DFT results

[HSE06@PBE] MgZnO2 [P3m1], +1% (10-10) biaxial strain: calculated band gap E_g = 3.38 eV [experiment: Mg0.5Zn0.5O (alloy): band gap = 4.5 eV (film, metastable solid solution)]
[GGA-PBE] TiV [I41/amd]: calculated band gap E_g = 0.00 eV
[HSE] MoS3, sheet, ε_biax = -0.5% in plane (remark: doubtful: the cell may not be fully relaxed): calculated band gap E_g = 1.07 eV
[HSEsol] SiGe [P-6m2], uniaxial strain ε = -0.8% along [11-20]: calculated band gap E_g = 0.57 eV [experiment: Si0.5Ge0.5 (alloy, amorphous): optical gap = 1.45 eV (film, hydrogenated a-Si,Ge:H, about 50 at.% Ge, glow discharge, Tauc plot)]
[GGA-PBE] PdSi [Cmmm], on the lattice of TiSi: calculated band gap E_g = 0.00 eV [experiment: unstrained PdSi (B31, Pnma): band gap = 0 eV (a metal, no gap)]
[DFT-LDA] SrGaSO2 [P4/mmm]: calculated band gap E_g = 0.00 eV
[PBEsol+D3] In2GaP2As [Imm2]: calculated band gap E_g = 0.61 eV
[PBE+D3] AlBNP [P-6m2], +2% (0001) biaxial strain: calculated band gap E_g = 0.40 eV
[GGA-PBE] ScSi2NbO8 [I-4m2]: calculated band gap E_g = 2.85 eV
[r²SCAN] TaNb2WC4 [Pmm2], +4.5% (001) biaxial strain: calculated band gap E_g = 0.00 eV
[HSE] Cd2SSe [P6_3mc]: calculated band gap E_g = 1.76 eV
[HSE] SrAl2TiO6 [R32], at 2.5 GPa: calculated band gap E_g = 3.12 eV
[HSE06@PBE] K2HgO2 [I4/mmm], -1% (110) biaxial strain: calculated band gap E_g = 3.55 eV
[rev-vdW-DF2] GeBi2S4 [R-3m], on the lattice of GeBi2Se4: calculated band gap E_g = 0.00 eV
[HSE06@PBE] In2S3 [Cc]: calculated band gap E_g = 2.52 eV [experiment: In2S3 (I41/amd): band gap = 2.1 eV]
[DFT-LDA] Ru2IrAg [Pmm2], biaxially strained by +1% in the (001) plane, cell otherwise fixed: calculated band gap E_g = 0.00 eV